Calculated properties

formula  symmetry  theory  result
SbPF6  Pm  r2SCAN+rVV10  zz component of the Sb electric-field-gradient tensor in its principal axis system -41.5 ×10²¹ V/m²; EFG asymmetry (Sb) 0.34; unsigned quadrupole coupling constant (QCC) of Sb 545 MHz; max. NQR freq. (Sb) 160 MHz; zz component of the P electric-field-gradient tensor in its principal axis system -16.4 ×10²¹ V/m²; EFG asymmetry (P) 0.03
Gd2CI2  P-3m1  r2SCAN+rVV10  zz component of the I electric-field-gradient tensor in its principal axis system 10.6 ×10²¹ V/m²; EFG asymmetry (I) 0.00; unsigned quadrupole coupling constant (QCC) of I 177 MHz; max. NQR freq. (I) 53.1 MHz
NpCuCsS3  Cmcm  r2SCAN+rVV10  zz component of the Cs electric-field-gradient tensor in its principal axis system 7.02 ×10²¹ V/m²; EFG asymmetry (Cs) 0.74; unsigned quadrupole coupling constant (QCC) of Cs 0.583 MHz; max. NQR freq. (Cs) 0.117 MHz; zz component of the Cu electric-field-gradient tensor in its principal axis system 0.80 ×10²¹ V/m²; EFG asymmetry (Cu) 0.12
InAg5  Amm2  r²SCAN  zz component of the In electric-field-gradient tensor in its principal axis system 2.32 ×10²¹ V/m²; EFG asymmetry (In) 0.65; unsigned quadrupole coupling constant (QCC) of In 43.3 MHz; max. NQR freq. (In) 6.97 MHz